CoPtNi2Si4 in #107, -1.2% (001) biaxial strain | HSE06 | theoretical band gap Eg: 0.00 eV
LuInSn2 in #129, +3% shear, axes [110] and [001] | PBEsol | theoretical band gap Eg: 0.00 eV